DFT results

CuIn2 [I41/acd], neutral In vacancy (11-fold site), 24-atom cell | DFT (PBEsol) | electronic density of states near the Fermi level (within about 0.4 eV): 0.339 states/eV per atom